Crystal, Space group, Case, Method, Result
TiHfN2, Pmmn, under an applied pressure of 1.5 GPa, DFT-PBE, calculated band gap 0.00 eV
TaAlPb2O6, P4/mmm, "+1% (001) biaxial strain, out-of-plane dimension fixed", DFT-PBE, calculated smallest direct gap 1.556 eV